{"formula": "Y2Pt2Sn", "sg": "No. 71", "xc": "AM05", "DOS within ~0.2 eV of E_F [states/eV per atom]": 0.646}
{"formula": "VPd3Cu2", "sg": "P4/mmm", "xc": "GGA-PBEsol", "theoretical band gap E_g [eV]": 0.00}
{"formula": "Co4HfV3", "sg": "No. 229", "xc": "GGA-PBEsol", "DOS within ~0.4 eV of E_F [states/eV per atom]": 1.168, "DOS spin polarization near E_F [%]": 49.63, "G_H [GPa]": 65.07, "Hill-averaged Young's modulus [GPa]": 176.6, "highest Γ-point phonon frequency of the simulation cell [cm^-1]": 272.5, "maximum local spin moment [μB]": 1.091}
{"formula": "LaSc2S3", "sg": "No. 164", "xc": "PET-OMat-S (machine-learned potential)", "G_H [GPa]": 44.77, "Hill-averaged Young's modulus [GPa]": 115.1, "C11 [GPa]": 141.3, "C12 [GPa]": 51.34, "C13 [GPa]": 72.79, "C33 [GPa]": 128.8}
{"formula": "TiTa2B4", "sg": "No. 71", "xc": "GGA-PBEsol", "bulk resistivity at room temperature [uOhm cm]": 8.8}
{"formula": "Ga5P4As", "sg": "No. 44", "xc": "DFT-LDA", "theoretical smallest direct gap [eV]": 1.436, "experimental value": "GaP0.8As0.2 (alloy, F-43m): smallest direct gap 2.44 eV (polycrystal, 1e+17 carriers per cm³, 300 K, electroreflectance)"}
{"formula": "Au2MnGeSe4", "sg": "No. 121", "xc": "vdW-DF2", "remark": "doubtful", "volume [Å³/atom]": 28.5}
{"formula": "CsRbCd2P2", "sg": "P4mm", "case": "+1.6% biaxial strain in the (001) plane", "xc": "PBEsol0+SOC", "theoretical smallest direct gap [eV]": 1.731, "E(ε) − E(0) [meV per atom]": 3.063, "mean in-plane stress σ_∥ (positive = tensile) [GPa]": 1.068}
{"formula": "Ta10NiIr", "sg": "No. 2", "xc": "N12", "DOS within ~0.4 eV of E_F [states/eV per atom]": 0.770}
{"formula": "TiTe3", "sg": "No. 63", "xc": "r2SCAN+D3(BJ)", "E_form [eV/atom]": -0.57}
{"formula": "YVN2", "sg": "No. 166", "xc": "r²SCAN", "volume [Å³/atom]": 11.1}
{"formula": "Pb2Sc2STe4", "sg": "No. 160", "xc": "r²SCAN", "DOS within ~0.2 eV of E_F [states/eV per atom]": 0.174}
{"formula": "NbRh", "sg": "No. 123", "case": "-0.8% (100) biaxial strain", "xc": "GGA-PBEsol", "remark": "without LO-TO splitting", "highest Γ-point phonon frequency [cm^-1]": 226}
{"formula": "SrCaN4", "sg": "No. 5", "case": "under uniaxial strain of +2% in the [010] direction, other dimensions fixed", "xc": "TASK", "DOS within ~0.2 eV of E_F [states/eV per atom]": 0.446}
{"formula": "AuCu6Zn", "sg": "No. 123", "xc": "TPSS", "DOS within ~0.2 eV of E_F [states/eV per atom]": 0.262}
{"formula": "Ru3Al", "sg": "Fm-3m", "xc": "MACE-MPA-0 (machine-learned potential)", "remark": "without LO-TO splitting", "highest Γ-point phonon frequency [cm^-1]": 251}
{"formula": "LaAg4In", "sg": "Cmmm", "xc": "HSE", "volume [Å³/atom]": 22.3}
{"formula": "TaMnIr2", "sg": "No. 119", "xc": "GGA-PBEsol", "remark": "not the ground state", "lowest zone-centre optic mode frequency (negative when imaginary) [cm^-1]": 116.1}
{"formula": "ScMoN3", "sg": "No. 63", "xc": "r²SCAN", "D_calc [g/cm^3]": 5.022, "mean nearest-neighbor separation [Å]": 1.921, "a-axis length [Å]": 3.315, "lattice parameter b [Å]": 12.64, "c [Å]": 5.772, "average of the 7 shortest interatomic distances from the Sc site [Å]": 2.291}
{"formula": "K2AlTlTe4", "sg": "I-42m", "xc": "BEEF-vdW", "volume [Å³/atom]": 36.1}
{"formula": "LaAlSn", "sg": "No. 187", "xc": "GGA-PBEsol", "remark": "without LO-TO splitting", "highest Γ-point phonon frequency [cm^-1]": 311}
{"formula": "Pd5Ag", "sg": "No. 123", "xc": "GGA-PBEsol", "bulk resistivity at room temperature [uOhm cm]": 12.2}
{"formula": "ThCr2Si2-type LaNi2As2", "case": "-1.5% (001) biaxial strain", "xc": "WC", "theoretical band gap E_g [eV]": 0.00}
{"formula": "ZrAuCuAl", "sg": "F-43m", "xc": "EAM (force field)", "bulk modulus [GPa]": 106}